First-principles data

| Formula | Symmetry | Method | Result |
|---|---|---|---|
| MgZnTi2O6 | No. 15 | DFT (r2SCAN) | calculated Eg 3.78 eV |
| Y2NiPt3Al2 | No. 156 | DFT (r2SCAN) | shortest Ni–Al distance 2.55 Å; shortest Pt–Al distance 2.55 Å; shortest Y–Pt distance 2.88 Å; shortest Y–Ni distance 2.92 Å |
| Mn3Al4Si2 | No. 5 | hybrid DFT (HSE06) | calculated Eg 0.00 eV |
| AgCuNpCl6 | No. 163 | r2SCAN+U+rVV10 | width of the fully spin-polarized energy window below the VBM 0.12 eV; opposite-spin conduction band edge above the CBM 0.55 eV |